Calculated properties

1. trigonal Ca3Cu2Pb2As4 (P-3m1, No. 164): r²SCAN rigidity modulus 25 GPa, Young's modulus (Y) 61 GPa
2. CuCd2GaSe4 (I-42m): r²SCAN volume per atom 25.2 Å³/atom
3. tetragonal Ba2TiO4 (I4/mmm, No. 139): HSE06 calculated electronic band gap 3.32 eV
4. orthorhombic InAsTe (Pnma, No. 62): r2SCAN+rVV10 rigidity modulus 15 GPa, Young's modulus (Y) 38 GPa
5. NdZnSbO (P4/nmm): r2SCAN+rVV10 (remark: 4f levels left out) calculated electronic band gap 0.45 eV
6. Pt5Cu (C2/m): r²SCAN enthalpy of formation -0.07 eV atom⁻¹
7. AgSbTe2 (R-3m), (01-12) surface: r2SCAN+rVV10 surface energy per unit area 0.41 J/m^2
8. Ag3AuGa (Pnma), compare: mixture: PBEsol against the same mixture relaxed again PBEsol energy relative to the mixture of competing phases 24 meV per atom
9. cubic Fe7InN2 (110) surface (Fm-3m, No. 225): r²SCAN electron work function 4.26 eV
10. trigonal Bi2Mg4O9 (P-3c1, No. 165): r2SCANh calculated smallest direct gap 2.81 eV, density ρ 6.43 g cm⁻³, formation energy ΔEcp relative to the most competing phases 1 meV per atom
11. mariinskite (BeCr2O4): HSE06 calculated electronic band gap 4.58 eV
12. tetragonal Cu2MgInSe4 (I-4, No. 82): r²SCAN formation energy of the most stable exchange antisite pair -0.22 eV